Computed values

Within HSE06, O-deficient site (V_O) with added S close to the a-HfO2/a-In2O3 interface (5.4 Å into the amorphous HfO2 from interface 1) (remark: one site in one model; this method missed its lab check) is found to have an isotropic S-33 hyperfine coupling of the atom with the most spin (charge state +3) of 19.4 MHz.